Simulation summary

When thermal ALD of NiSi on Ni/Si-terminated NiSi(010) (axes b < a < c) from Ni(iPr-amd)2, then SiH3Cl (doses: 10 Pa for 2 s then 100 Pa for 10 s, with 5 s purges, iPr-amd: N,N'-diisopropylacetamidinate) is calculated with a mean-field microkinetic model on RPBE//rev-vdW-DF2 (worse than guessing on published processes) (remark: this model missed its lab check; may include a sideways shift of the top layer, which this method favours; growth from the precursor alone may be false; the precursor already loosens a ligand as it lands; the model has no sink for the precursor's carbon, so any that stays limits growth; saturation is unsure, as dense layers rebuild the surface; no growth of NiSi; that may be false, as this functional puts deposition too far uphill), the net Ni growth per cycle (400 °C) is 0.00 atoms/nm² and the net Si growth per cycle (400 °C) is 0.00 atoms/nm².